Calculated properties

## polar orthorhombic (Pca21) ZrO2 with Y on 6.25% of the cation sites and Ta on 6.25% of the cation sites, (001) film at -2% biaxial strain, one quasi-random Zr28Y2Ta2O64 cell
r²SCAN+rVV10 results
average Born effective charge of Y: 4.05 e
average Born effective charge of Zr: 5.38 e
average Born effective charge of Ta: 6.29 e
average Born effective charge of O: -2.68 e

## Pca2₁ ZrO₂ with 6.25% Y on cation sites and compensating vacancies on 1.56% of O sites, dopants filling adjacent cation planes perpendicular to the b axis in turn, variable-cell relaxation to zero stress, Zr₃₀Y₂O₆₃ supercell
r²SCAN+rVV10 results
average Born effective charge of Y: 4.00 e
average Born effective charge of Zr: 5.34 e
average Born effective charge of O: -2.67 e

## Y-doped monoclinic ZrO₂ (P21/c) with Y on 6.25% of cation sites and charge-compensating vacancies on 1.56% of O sites, zero pressure, one Zr₃₀Y₂O₆₃ SQS
r²SCAN+rVV10 results
average Born effective charge of Y: 3.93 e
average Born effective charge of Zr: 5.26 e
average Born effective charge of O: -2.63 e

## Y-doped monoclinic HfO₂ (P21/c) with Y on 12.5% of cation sites and charge-compensating vacancies on 3.12% of O sites, εxx = εyy = +2% referred to the polar phase's (111) plane, this phase's own lowest-energy orientation, one SQS realization, Hf₂₈Y₄O₆₂
r²SCAN+rVV10 results
average Born effective charge of Y: 3.94 e
average Born effective charge of Hf: 5.08 e
average Born effective charge of O: -2.55 e